Crystal; Space group; System; Theory; Optical gap (first bright exciton, based on the HSE06 fundamental gap) [eV]
K2Nb2WO9; P3m1; gap: HSE06; the Bethe-Salpeter equation (on r2SCAN's bands, from HSE06's gap); 3.16
vanadium dioxide fluoride; P1; gap: HSE06; the Bethe-Salpeter equation (on r2SCAN's bands, from HSE06's gap); 2.28
K1 O12 Th2 V3; C2/c; gap: HSE06; the Bethe-Salpeter equation (on r2SCAN's bands, from HSE06's gap); 3.68
magnesium fluorotitanate; Fm-3m; gap: HSE06; the Bethe-Salpeter equation (on r2SCAN's bands, from HSE06's gap); 4.38
double perovskite Ba2MgMoO6; -; gap: HSE06; the Bethe-Salpeter equation (on r2SCAN's bands, from HSE06's gap); 3.11
Be1 N1 Na1; P-6m2; gap: HSE06; the Bethe-Salpeter equation (on r2SCAN's bands, from HSE06's gap); 1.99
F6 H3 N1; P1; gap: HSE06; the Bethe-Salpeter equation (on r2SCAN's bands, from HSE06's gap); 3.82
elpasolite Cs2KAlF6; -; gap: HSE06; the Bethe-Salpeter equation (on r2SCAN's bands, from HSE06's gap); 8.06
dreyerite (bismuth vanadium tetraoxide); -; gap: HSE06; the Bethe-Salpeter equation (on r2SCAN's bands, from HSE06's gap); 3.28
lanthanum oxytelluride; I4/mmm; gap: HSE06; the Bethe-Salpeter equation (on r2SCAN's bands, from HSE06's gap); 2.76
bismuth orthophosphate; C2; gap: HSE06; the Bethe-Salpeter equation (on r2SCAN's bands, from HSE06's gap); 4.67
Cl1 Cs2 N3; I4/mmm; gap: HSE06; the Bethe-Salpeter equation (on r2SCAN's bands, from HSE06's gap); 4.72
AgNbMoO6; P21; gap: HSE06; the Bethe-Salpeter equation (on r2SCAN's bands, from HSE06's gap); 3.20
Al1 Cl1 Se1; P21/m; gap: HSE06; the Bethe-Salpeter equation (on r2SCAN's bands, from HSE06's gap); 4.17
Ge3 Hg3 O17 Si5; P1; gap: HSE06; the Bethe-Salpeter equation (on r2SCAN's bands, from HSE06's gap); 2.38
Ca1 H7 Rh1; Cm; gap: HSE06; the Bethe-Salpeter equation (on r2SCAN's bands, from HSE06's gap); 3.28